Computed values

aqueous conversion of [Zr(O2)2(H2O)4] (distorted dodecahedral, singlet, ligand bound by 4 O) to [Zr(HO2)(O2)(OH)(H2O)2] (pentagonal bipyramidal, singlet, ligand bound by 3 O and 1 OH, protonated at coordinated O), balanced by liquid water; ligand, in any protonation state: peroxide
functional: LC-ωPBE-D3(BJ)/SMD//B3LYP-D4 with no outer waters
remark: not checked against measurements
standard Gibbs energy change at 25 °C: 0.5 kJ/mol

rock-salt GaN doped with 16.7 at.% Y (cation basis), no applied stress, one SQS realization with cell contents Ga40Y8N48
functional: r2SCAN+rVV10
remark: this method missed its lab check
ΔE relative to wurtzite: 622.7 meV per formula unit

amorphous In-Ga-Zn-O (In:Ga:Zn = 3:1:2), In atom (neighbours O at 2.07, 2.08, 2.13, 2.20, 2.30 and 2.57 Å; nearest metal Ga at 3.34 Å; 2.49 Å from the defect) at interstitial H (charge +1; as a hydroxyl; nearest metals Zn at 2.4 Å, In at 2.5 Å, In at 2.7 Å, Ga at 3.0 Å and In at 3.0 Å)
functional: r2SCAN ΔSCF
remark: not checked against measurements; a learned potential made the glass; without the cell's charged background, about 0.2 eV higher per unit of positive charge
In 3d chemical shift in binding energy, referenced to the average of all In sites in the defect-free film: -0.04 eV

the gas-phase dissociative ionization e⁻ + FeBr(CO) → FeBr⁺ + CO + 2 e⁻
functional: CCSD(T)//ωB97X-D3(BJ)
remark: not checked against measurements
thermochemical threshold Eth(0 K): 9.51 eV

low-density amorphous structure of InGaZnO4 at 5.24 grams per cubic centimetre, In atom (bonded to 5 O at 2.05 to 2.28 Å), melt-quench model no. 3, without defects
functional: HSE06 on r2SCAN geometries
remark: such values missed their lab check, which had only other elements; a learned potential made the glass
¹¹⁵In NQCC (C_Q): 219 MHz

amorphous Ta2O5 with 4.7 OH per 100 Å² of surface, reaction O-H* + HfCl4 → O-HfCl3* + HCl at a full inhibitor layer of butylphosphonic acid (bound by BuPO3H2 + OH* → PC4H10O3* + H2O; 4.7 per nm²), less one molecule per cell,, in-plane cell area 1.27 nm²
functional: r2SCAN+rVV10
remark: not checked against measurements; one patch of a glass that a learned potential made; the reference layer relaxed to a lower form; the slab has a lower form
net reaction energy with reactants and products at infinite separation: 0.42 eV

the gas-phase dissociative ionization e⁻ + SnH(NH2) → Sn(NH2)⁺ + H + 2 e⁻
functional: ωB97M-V//ωB97X-D3(BJ)
remark: not checked against measurements
thermochemical threshold Eth(0 K): 9.28 eV

the aqueous cleavage of the Si-N bond of Si(NH2)2F-NHSiH3 (a cluster model of silicon nitride) by OH⁻, 3 further explicit waters, etchant at 1 mol/L, associative path
functional: B3LYP-D4/C-PCM
remark: this method missed its lab check; ωB97M-V's Si-N barriers are far below those from measured etch rates
free-energy increase ΔG at 25 °C between the two states identified by ωB97M-V as setting the barrier: 55.1 kJ/mol